clean ruthenium (0001) surface, reaction HfCpCl3 → Hf(C5H5)Cl2* + Cl* (HfCpCl3 = trichloro(cyclopentadienyl)hafnium) at a full inhibitor layer of acetylacetone (enol) (bound by Hacac → C5H7O2* + ½ H2; 2.5 per nm²), less one molecule per cell,, 1.57 nm² of surface per supercell; r²SCAN+rVV10 (remark: an unconfirmed saddle; the inhibitors move aside, over an unknown barrier); partial charge of the reacting Ru atom at the transition state from Bader analysis: -0.17 e; partial charge of the reacting Hf atom at the transition state from Bader analysis: 2.22 e; partial charge of the reacting Cl atom at the transition state from Bader analysis: -0.57 e